First-principles data

The substitutional-interstitial Rh-N pair (Rh on the Cu site) in Cu (space group Fm-3m) (3.09 Å pair in a 108-site cell, 3 host atoms common to both first shells, N–Cu coordination number 6) was studied in r²SCAN, where its d_min(N-Cu) equals 1.91 Å.